First-principles data

Formula	Space group	Case	Functional	Remark	Result
aqueous reaction of the OH⁻ ion with SnF3-NHSn(OH)3 (a model cluster for the oxidised surface of tin nitride) that breaks the Sn–N bond	-	3 extra explicit H2O, [etchant] = 1 M, hydrolysis pathway	PBE0-D3(BJ)/SMD//B3LYP-D4	this method missed its lab check; the change with temperature is unreliable; rough, as its top isn't a saddle; the metal has fewer neighbors than in many solids, so may react far more easily than its film; the metal may hold too few waters; ωB97M-V's barriers on metals are below measured ones; forms with a further bridge, which can be much lower, were left out	log10 of the per-bond transition state theory rate in s⁻¹ at 80 °C in 1 M etchant -0.1
Ge replacing Si near the interface of an amorphous SiO2 layer on amorphous InGaZnO4	-	within a-SiO2, 0.2 Å beyond interface 2, first shell of 4 O	HISS	one site in one model; shallow levels aren't counted	charge state stable throughout the band gap of amorphous InGaZnO4 0.00 e
amorphous indium gallium zinc oxide with an atomic ratio of In:Ga:Zn = 4:1:1	-	nearest metal to an H on metal at an O vacancy holding one H (charge -1; with two electrons trapped on metals)	LAK ΔSCF on r2SCAN geometries	not checked against measurements; a learned potential made the glass; most sites may ionize in a larger cell; some sites include a lasting rearrangement of the glass; most sites are probably less stable than at charge +1	intersite spread in the chemical shift of the Zn 2p photoelectron binding energy (1σ, restricted to the 6 sites where that atom is Zn) 0.38 eV
the reaction AlH3(N(CH3)3)* → AlH2(N(CH3)3)* + H* on Al/Co-terminated CoAl(110) precovered with 6.6 Cl per nm²	-	0.91 nm² cell	harmonic transition-state theory on RPBE//rev-vdW-DF2	the layer rearranges into a higher form than its reference, and a lower one may exist; may be too fast, as any rise to the separated fragments isn't counted	log10 of the forward rate constant in s⁻¹ at 200 °C 12.8; log10 of the forward rate constant in s⁻¹ at 300 °C 12.9; log10 of the forward rate constant in s⁻¹ at 400 °C 13.0; log10 of the reactive sticking coefficient at 300 °C, neglecting site blocking by the layer 0.0
homogeneous gas-phase protolytic reaction between Al(C2H5)2(NH2) and NH3 producing Al(C2H5)(NH2)2 and C2H6	-	-	r2SCAN-D4//ωB97X-D3(BJ)	the same calculation in ωB97M-V missed its lab check on activation energies	activation enthalpy ΔH‡ at 298 K for the singlet pathway from isolated reactants 14.0 kJ/mol
gaseous Cu(CO)3	-	name: tricarbonylcopper	binary-encounter-Bethe (BEB) theory on G0W0 levels//ωB97X-D3(BJ)	not checked against measurements	maximum total electron-impact ionization cross section 12.8 Å²; incident electron energy at maximum ionization cross section 98 eV
amorphous indium gallium zinc oxide with an atomic ratio of In:Ga:Zn = 3:2:1	-	O atom (neighbours Ga at 1.86 Å (which has 4 O), In at 2.19 Å (6 O), In at 2.36 Å (6 O), In at 2.54 Å (6 O)), defect-free, melt-quenched sample 8, broadened by 1 eV, energy scale aligned to the experimental peak of ZnO	LAK with a full core hole on r2SCAN geometries	not checked against measurements; a learned potential made the glass	X-ray absorption cross-section σ at O K-edge peak 1 of 3 0.96 Mb; σ_abs at O K-edge peak 2 of 3 1.09 Mb; O K-edge XANES peak cross-section (peak 3 of 3) 0.38 Mb
Si(111) slab with every first-layer Si terminated by a single OH	-	Cl atom (bonded to Hf; one of 4 alike) of intact adsorbed HfCl4, surface coverage 0.87 nm⁻²	r2SCAN on r2SCAN+rVV10 geometries	an idealized termination	Cl Bader charge (ground state) -0.60 e; net Bader charge of the core-ionized chlorine atom, core-hole charge included 0.10 e; increase in the adsorbate's Bader electron population with the core hole (an overestimate of the charge transfer) 0.15; range (max − min) of Cl 2p3/2 shifts over like atoms in the initial-state approximation 0.26 eV
intermediate formed during Y–O scission of the Y2O3 model cluster Y(OH)F(H2O)-OY(OH)2(H2O) by aqueous HF	-	3 further explicit waters, etchant at 1 mol/L, a path on which the metal first binds the new group; at this point: with the bond whole and a new group other than water on the metal	B3LYP-D4/C-PCM	-	interatomic distance r(Y-O) for the bond to the departing group 2.301 Å
Ge	Fd-3m, No. 227	ordered alloy with Ga on 1 of 16 Ge sites, cell formula Ge15Ga, SG F-43m, charge 0, shear plane (111), shear direction [11-2], other σ_ij = 0	RPBE	not checked against measurements; earlier instabilities weren't tested	ideal shear strength τ_max (first peak of true stress vs. strain) 4.91 GPa; critical engineering shear strain at the stress peak 26.2 %; relative change in theoretical shear strength compared with the undoped material -0.6 %
bixbyite In2O3	-	Ti–vacancy complex (Ti_In–V_O), 6-fold O-coordinated In site, mean distance 2.19 Å, total magnetic moment 1 μB for q = +2 and 0 μB for q = +1, metastable configuration for q = +1	HISS	a lower state was found; one charge is never the lowest (negative U); the pair isn't bound at some charges; the host also self-traps holes; such values missed their lab check	luminescence band width at 0 K for capture of a hole by the defect with charge +1 0.42 eV
4H-SiC	-	Mg–vacancy complex (Mg_Si–V_C), 4H polytype, charge -2, Cs symmetry, local vibrational mode: the 2nd highest of 3, mostly of atoms other than the defect's Mg, in a phonon gap	DFT-r2SCAN	its lab check passed, but had no case like this	harm. freq. 689 cm-1; harmonic frequency with ²⁶Mg replacing ²⁴Mg at the defect's Mg site 688 cm-1
anatase (TiO2)	-	substitutional N impurity at the O site (N_O), total magnetic moment 2 μB for q = +3 and 1 μB for q = +2, metastable configuration at q = +3	DFT-HSE06	one charge is never the lowest (negative U)	(+3/+2) triple donor level above the valence band 1.30 eV; (+3/+2) triple donor level below the conduction band 2.37 eV
amorphous indium gallium zinc oxide with an atomic ratio of In:Ga:Zn = 1:3:2	-	O atom (of those within 4 Å) whose 1s level changes most at an O vacancy holding one H (charge -1; with two electrons trapped on metals)	HSE06 ΔSCF on r2SCAN geometries	not checked against measurements; a learned potential made the glass; some sites may ionize in a larger cell; some sites aren't minima in HSE06; some sites include a lasting rearrangement of the glass; most sites are probably less stable than at charge +1	1σ spread of the O 1s core-level binding-energy shift over 26 sites 0.43 eV
H diffusion along the Σ3(112)[1-10] symmetric tilt GB in bcc W	-	-	DFT-r2SCAN	this method missed its lab check	energy of substitutional H above the most favourable H configuration there 2.47 eV; E(H_i) − E(most stable H state there) 0.00 eV
the gas-phase dissociative electron attachment e⁻ + AsMe2(OiPr) → AsMe2 + OiPr⁻	-	-	B2GP-PLYP-D3(BJ)//ωB97X-D3(BJ)	not checked against measurements	thermochemical threshold at 0 K 1.39 eV